DFT results

PET-OMAD-S (machine-learned potential) gives B<sub>2</sub>AsSb [P3m1] (-1.6% (0001) biaxial strain) a volume of 15 Å³ per atom.
r2SCAN meta-GGA predicts that Ga3As2Sb [Cm] has a volume of 25 Å³ per atom.